Computed values

[r2SCAN+rVV10] P2Se [Cm]: elastic stiffness constant C11 = 25.1 GPa, elastic stiffness constant C12 = 7.0 GPa, elastic stiffness constant C13 = 8.0 GPa, elastic stiffness constant C22 = 142 GPa, elastic stiffness constant C23 = 13.8 GPa, elastic stiffness constant C33 = 18.3 GPa
[DFT (r2SCAN)] AgMgPO4 [P-1]: elastic stiffness constant C11 = 76.6 GPa, elastic stiffness constant C12 = 39.5 GPa, elastic stiffness constant C13 = 30.5 GPa, elastic stiffness constant C22 = 228 GPa, elastic stiffness constant C23 = 82.4 GPa, elastic stiffness constant C33 = 179 GPa
[DFT (r2SCAN)] Zr(AsO4)F [C2/m]: elastic stiffness constant C46 = -3.0 GPa
[DFT (r2SCAN)] EuB2S4 [P2_1/c]: elastic stiffness constant C44 = 28.6 GPa, elastic stiffness constant C55 = 28.4 GPa, elastic stiffness constant C66 = 29.4 GPa, elastic stiffness constant C15 = -4.4 GPa, elastic stiffness constant C25 = -2.0 GPa, elastic stiffness constant C35 = -20.1 GPa
[DFT (r2SCAN)] Zr4AuC2P [P-6m2]: elastic stiffness constant C11 = 277 GPa, elastic stiffness constant C12 = 98.7 GPa, elastic stiffness constant C13 = 117 GPa, elastic stiffness constant C33 = 279 GPa
[r2SCAN+U+rVV10] Fe2(C2O4)(HPO4)2·2H2O [P-1]: elastic stiffness constant C11 = 74.3 GPa, elastic stiffness constant C12 = 29.4 GPa, elastic stiffness constant C13 = 21.2 GPa, elastic stiffness constant C22 = 81.8 GPa, elastic stiffness constant C23 = 21.1 GPa, elastic stiffness constant C33 = 124 GPa
[DFT (r2SCAN)] TaNiAu [C2/m]: elastic stiffness constant C46 = -22.1 GPa
[DFT (r2SCAN)] Mo2GaC [C2/m]: elastic stiffness constant C44 = 100 GPa, elastic stiffness constant C55 = 126 GPa, elastic stiffness constant C66 = 61.8 GPa, elastic stiffness constant C15 = -8.5 GPa, elastic stiffness constant C25 = 24.5 GPa, elastic stiffness constant C35 = 0.1 GPa